Calculated properties

Within r2SCAN+D3(BJ), CdO2Sn in P4/nmm, tetragonal (on the lattice of MgSnO2) is found to have an average nearest-neighbor distance ⟨dNN⟩ of 2.197 Å and a mean distance between the cadmium site and the 4 closest atoms of 2.189 Å.